Computed values

## Sc6CuAl5 [Cmmm]
r2SCAN results
principal EFG component V<sub>zz</sub> at the Cu site: 0.12 ×10²¹ V/m²
EFG asymmetry (Cu): 0.54
magnitude of C<sub>Q</sub>(Cu): 0.620 MHz
highest nuclear quadrupole resonance frequency of copper: 0.325 MHz

## Mn<sub>2</sub>Rh<sub>4</sub>GaGe [R-3m, rhombohedral]
r2SCAN results
absorption cross section per unit volume of a small sphere in water from 400 to 700 nm: 14 μm²/μm³
absorption cross section per unit volume of a small sphere in water from 700 to 1350 nm: 5.2 μm²/μm³